Calculated properties

Formula	Space group	Case	Method	Remark	Result
CuAu-I ordered GaInAs₂	-	migration of the Pt interstitial, an ordered alloy, path: the lowest for long-range travel, charge 0	r2SCAN	a rival form or path lies close; it may have changed its form; not checked against measurements	activation energy for migration under -2% biaxial strain in the (001) plane 0.592 eV; activation energy for migration under +2% biaxial strain in the (001) plane 0.762 eV; lowest migration barrier over all orientations with uniaxial stress along tetragonal [100] giving -1% strain 0.650 eV
theta-Al2O3	C2/m	Mo migration by the interstitial mechanism, path: the lowest for long-range travel along one line, charge +2	r2SCAN	a rival form or path lies close; the supercell may bias an open shell's anisotropy; it may have changed its form; not checked against measurements	activation energy for migration under -2% biaxial strain in the (001) plane 1.900 eV